ScPdAg [I4mm], (100) surface, 8.5 Å film
functional: r²SCAN
surface energy: 1.6 J/m²

Pt7Pd2 [P-31m], (0001) surface, 20.3 Å film
functional: WC
remark: doubtful: it includes the strain energy of another functional's geometry
surface energy: 1.7 J/m²